[rev-vdW-DF2] CH2CCHC(CH2)O on Al/Ru-terminated RuAl(110) (remark: this method missed its lab check): formation energy (against CH4(g), H2O(g) and H2(g)) = 4.50 eV
[rev-vdW-DF2] bare (110) facet of GaAs, band of the umbrella of CH3 bonded to Si (3 modes per cell) at the reacting site after the step SiMe3(NMe2) → SiMe3* + NMe2*, 1.4 nm² supercell (remark: not checked against measurements; the product may have lower forms): infrared intensity (per cell, field normal to the surface) = 6.7 km/mol
[r2SCAN+rVV10 on r2SCAN geometries] Y atom dissolved interstitially in amorphous Zr2Al2O7, q = +3 e, averaged over the simulation cells (remark: not checked against measurements; a learned potential made the glass; a lower path may be missing): barrier to migrate 10 Å from its lowest site = 4.45 eV
[r2SCAN molecular dynamics] Br-modified Al(110) (2.2 Br nm⁻² added to the bare surface), recoil ejection of Br from the surface, kick along the outward normal to the Br atom, which has 1 Br-Al bond to the surface and is outermost, 0.90 nm² cell at 0 K, one trajectory after a recoil of 3.346 eV, the departing fragment being the kicked atoms with any ligands that hung on them, less any that have broken away: magnetic moment within the departing fragment's atomic spheres (at 290.59 fs) = 0.00 μB
[r2SCAN molecular dynamics] amorphous SiO2 with free OH at a surface density of 1.4 groups/nm², one impact of a neutral 50 eV Ar atom, incident along the normal, aimed at a point 0.1 Å from the highest Si atom, on a line that passes 1.28 Å from O at the top and 1.96 Å from H 0.1 Å above the top, slab at 0 K, depths below the host's highest atom, negative above it (remark: the slab is thin for this impact; one trajectory, not a mean; a learned potential made the glass): depth of the projectile (at 32.6 fs) = -0.12 Å, depth of the projectile (at 49.2 fs) = -0.52 Å, depth of the projectile (at 64.8 fs) = -1.00 Å, depth of the projectile (at 79.8 fs) = -1.46 Å
[DFT-r2SCAN] Al-site Ta at the symmetric tilt grain boundary with (112) boundary plane and [1-10] tilt axis in θ-CuAl2, most favorable segregation site, 1 solute per 0.83 nm²: shortest Ta-Al distance from the solute = 2.72 Å, shortest Ta-Cu distance from the solute = 2.74 Å, Voronoi volume of the Ta solute = 15.9 Å³
[ωB97M-V with measured sublimation enthalpies] the reaction Co(Me-amd)2(g) + 7 CH3CH(CH3)OH(g) → Co(s) + 7 CH3C(CH3)O(g) + 2 N2(g) + 8 CH4(g), Me-amd: N,N'-dimethylacetamidinate (remark: this method missed its lab check): reaction enthalpy at 298 K = -3.46 eV
[DFT-HSE06] diamond cubic elemental silicon, indium–cobalt complex (In_Si–Co_i), charge 0, spin 1, about C3v symmetry, nucleus: Si with 4 Si at 2.35 to 2.36 Å, 4.52 Å from the atom with the most spin, mean of 3 alike (remark: the isotropic part lacks core polarization): isotropic ²⁹Si hyperfine coupling a = -3.94 MHz, axial ²⁹Si hyperfine coupling b (A∥ = a + 2b) = -0.46 MHz
[r2SCAN with a full core hole] amorphous indium zinc oxide with an atomic In:Zn ratio of 2:1, O atom (neighbours Zn at 2.08 Å (which has 5 O), In at 2.15 Å (6 O), In at 2.20 Å (5 O), In at 2.40 Å (5 O), In at 2.42 Å (6 O)), melt-quench model no. 5, without defects, 1 eV smearing, energy calibration from the experimental ZnO peak position (remark: not checked against measurements; a learned potential made the glass): peak cross-section of the O K-edge absorption (1st of 3 peaks) = 0.86 Mb, peak cross-section of the O K-edge absorption (2nd of 3 peaks) = 0.90 Mb, peak cross-section of the O K-edge absorption (3rd of 3 peaks) = 0.81 Mb
[DFT-HSE06] wurtzite gallium mononitride in P63mc, No. 186, platinum on the gallium site, charge -1, spin 1, about C3v symmetry, nucleus: Ga with 4 N at 1.91 to 1.97 Å, 3.18 Å from the atom with the most spin, mean of 6 alike: quadrupole coupling eQVzz/h of ⁶⁹Ga = -12.6 MHz, field-gradient asymmetry η = 0.35, net spin on the atom (in its Voronoi cell) = 0.009 electrons, net s spin on the atom (in its PAW sphere) = -0.001 electrons, net p spin on the atom (in its PAW sphere) = -0.002 electrons, net d spin on the atom (in its PAW sphere) = 0.005 electrons
[ωB97M-V/SMD//B3LYP-D4 with no outer waters] [Zr(C7H3NO4)(OH)2(H2O)2] dissolved in water, pentagonal bipyramidal, singlet, ligand bound by 2 carboxyl O and 1 ring N; ligand, in any protonation state: dipicolinate: HOMO energy = -10.209 eV, LUMO energy (may be a diffuse state) = -0.169 eV, continuum solvation energy = -177.2 kJ/mol, dipole moment = 8.26 D
[DFT-r2SCAN] Ga_Si near the interface of the SiO2-capped polar faces of Al0.25Ga0.75N, 5.8 Å into amorphous SiO2 from interface 2 (N face, (000-1), of Al0.25Ga0.75N), site bonded to 4 O (remark: one site in one model; includes a wider rearrangement of the stack; involves a charge at which the stack's own anions bond to each other; the same calculation in HSE06 missed its lab check): effective correlation energy U (charge 0) = 0.38 eV
[HSE06 on r2SCAN geometries] amorphous indium gallium oxide with an atomic In:Ga ratio of 2:1, O atom (bonded to 4 In; 3.03 Å from the defect) at interstitial H (charge -1; as a hydroxyl; nearest metals Ga at 2.4 Å, In at 2.5 Å, In at 2.6 Å, In at 2.6 Å and In at 2.9 Å) (remark: such values missed their lab check; a learned potential made the glass; it may ionize in a larger cell; metals trap two of the electrons, and in HSE06 such forms are almost never as stable as charge +1): quadrupole coupling C_Q of ¹⁷O = 1.91 MHz
[r2SCAN+rVV10] single platinum adatom at an A-type step, with its square microfacet, on Ru(0001) (remark: this method missed its lab check on metal adatoms; the slab's magnetism may be an artefact): adsorption energy at the step's foot, from the free atom (negative if bound) = -6.716 eV
[r2SCAN with HSE06 band edges] Si2CN4 in Aea2, Sn on Si's site (remark: may be too deep): zero phonon line (hole capture at charge -2) = 3.59 eV, relaxation energy (hole capture at charge -2) = 1.27 eV, mean phonon energy (hole capture at charge -2) = 59 meV, lower bound on the Huang Rhys factor (hole capture at charge -2) = 21.6, classical barrier to nonradiative capture (hole capture at charge -2) = 1.05 eV, emission width at 300 K (hole capture at charge -2) = 0.71 eV
[r2SCAN+rVV10 on rev-vdW-DF2 geometries] clean Cu(110), ordered monolayer of the phosphonic acid C8H19O3P (R-PO(OH)2 → RPO3H* + ½ H2, R = octyl) (remark: not checked against measurements; a thicker slab binds a little more weakly; a small difference, which magnifies errors): reaction energy per added molecule (on going from 3.19 to 3.72 per nm², negative if favourable) = -4.1 eV, reaction energy per added molecule (on going from 3.72 to 4.46 per nm², negative if favourable) = -3.2 eV
[r2SCAN+rVV10 on rescaled rev-vdW-DF2 geometries] a layer of atomic F on the Mo/Si-terminated tetragonal MoSi2(110) surface, 5.6 F atoms/nm² (remark: the same calculation in rev-vdW-DF2 missed its lab check on pure metals): mean adsorption energy per F atom (F taken from gaseous HF minus ½ H2, negative if exothermic) = -1.04 eV
[G0W0@ωB97X-D3(BJ)//ωB97X-D3(BJ)] gaseous WI, name: tungsten monoiodide (remark: not checked against measurements): binding energy of occupied level 7 (counted from the highest, with levels of like energy grouped) = 11.2 eV, binding energy of occupied level 8 (counted from the highest, with levels of like energy grouped) = 20.3 eV
[DFT-HSE06] monoclinic zirconium(IV) oxide in P21/c, No. 14, tantalum–hydrogen complex (Ta_Zr–H_i), energetically preferred configuration in each charge state (remark: not checked against measurements): relaxation volume (charge 0) = -3.0 Å³, slope of the formation energy with tensile biaxial strain in the (001) plane (charge 0) = -12 meV/%, slope of the formation energy with tensile strain under uniaxial stress along [100] (charge 0) = 5 meV/%
[optB88-vdW//rev-vdW-DF2] Rh(CH2CHCH2)2* + H* → Rh(CH2CHCH2)* + CH3CHCH2* on Rh(100) (remark: the same calculation in rev-vdW-DF2 missed its lab check; the saddle is only one stage's, and another may be higher; DFT didn't follow the whole path): activation barrier from the separately adsorbed reactants = 0.87 eV
[r2SCAN on r2SCAN+rVV10 geometries] bare zinc-blende ZnS(110), C atom (bonded to H and 2 C; one of 5 alike) of intact adsorbed aniline, 0.82 nm⁻² coverage: Bader charge of C (ground state) = 0.02 e, Bader charge of C (with the core hole, counting its charge) = -1.25 e, adsorbate's gain of Bader electrons with the core hole (which overstates the charge transfer) = 0.15, range of the initial-state C 1s shifts over the like atoms (highest less lowest) = 0.23 eV
[rev-vdW-DF2] the reaction CH3CCH* → CH2CCH* + H* on Ir(100) (remark: this method missed its lab check): activation barrier from the adsorbed reactant = 0.63 eV, energy of the transition state relative to the gas-phase reactant = -3.06 eV
[HSE06 on r2SCAN geometries] amorphous InGaZnO4 of low density (4.75 g/cm³), O atom (bonded to 1 Ga and 2 Zn; 3.12 Å from the defect) at two interstitial H from a split H2 (charge 0; as one H on metal and a hydroxyl; the metals nearest to either H are Zn at 1.6 Å, Ga at 2.5 Å, Zn at 2.5 Å, Ga at 3.2 Å and In at 3.7 Å) (remark: such values missed their lab check; a learned potential made the glass): quadrupole coupling C_Q of ¹⁷O = 3.92 MHz
[DFT-PBEsol] CoAl in Pm-3m, free-standing 1.91 nm diameter [110] nanowire, 102 atoms per repeat, as Al51Co51: density of states at the Fermi level = 0.480 states/(eV atom)